Computed values

Compound & System & Theory & Remark & Result \\
\hline
α-AlF3(01-12) with a single AlF3 ad-unit & reaction Al(PEt3)* + PEt3(g) → Al(PEt3)2* at the added Al atom (originally bonded to 5 F), in-plane supercell area: 1.92 nm2 & r2SCAN+rVV10 & not checked against measurements; a state may be metastable & ΔE_uptake of the ligand -1.64 eV \\
InGaZnO4 quenched into the amorphous state at 3 K ps⁻¹ & metal with a share of the trapped electrons at an O vacancy holding one H (charge -1; with two electrons trapped on metals) & LAK on r2SCAN geometries & such values missed their lab check; a learned potential made the glass; most sites may ionize in a larger cell; most sites are probably less stable than at charge +1 & magnitude of the ⁶⁷Zn quadrupole coupling constant C_Q, averaged over 9 sites where the metal is Zn 22.0 MHz; smallest absolute ⁶⁷Zn quadrupole coupling constant C_Q among 9 sites occupied by Zn 14.2 MHz; ⁶⁷Zn NMR quadrupolar coupling magnitude abs(C_Q), highest of 9 Zn sites 30.5 MHz; 1σ dispersion in the magnitude of C_Q (e²qQ/h) for ⁶⁷Zn over 9 zinc sites 4.9 MHz \\